Computed values

The reaction O-GeH3* + O3 → O-GeH2(OOOH)* (oxidant's insertion; following O-H* + Ge2H6 → O-GeH3* + GeH4; the grafted Ge is bonded to one O of the surface; GeH3 = germyl) on α-cristobalite SiO2(101) with 4.9 single silanols per nm² (1.63 nm² cell) was studied in r2SCAN+rVV10 (remark: not checked against measurements; one determinant describes ozone poorly), where its Ea from the adsorbed state equals 0.15 eV, its saddle-point energy relative to the separated reactants equals -0.20 eV, its Ea,rev equals 2.90 eV and its overall kinetic barrier (largest cumulative energy climb between any state and a later one) equals 0.15 eV.